Calculated properties

formula & case & method & remark & Q_Bader of Hf (ground state) [e] & Bader charge of Hf with the core hole (hole charge included) [e] \\
\hline
hydroxylated m-HfO2(001) at a bridging OH coverage of 7.6 nm⁻² & surface Hf atom (bonded to 6 O, and to O of the adsorbate; 1.1 Å below the adsorbate-free surface's top heavy atom) beside intact adsorbed acetic acid, at a coverage of 0.95/nm² & r2SCAN on r2SCAN+rVV10 geometries & at best metastable, as a reacted form is lower & 2.63 & 2.79 \\